First-principles data

amorphous ternary oxide containing indium and gallium in a mole ratio of 1 to 5, Ga atom (with a share of the trapped electrons; neighbours O at 1.89, 1.89 and 1.93 Å; H at 2.02 Å; nearest metal In at 2.70 Å; 1.59 Å from the defect) at an O vacancy holding one H (charge -1; as H on metal; the missing O was bonded to 1 In and 2 Ga; nearest metals Ga at 1.6 Å, Ga at 2.0 Å, In at 2.2 Å, Ga at 3.3 Å and Ga at 3.3 Å)
functional: LAK on r²SCAN geometries
remark: such values missed their lab check; a learned potential made the glass; metals trap two of the electrons, and in HSE06 such forms are almost never as stable as charge +1
nuclear quadrupole coupling constant C_Q of ⁷¹Ga: 25.2 MHz
EFG tensor asymmetry: 0.21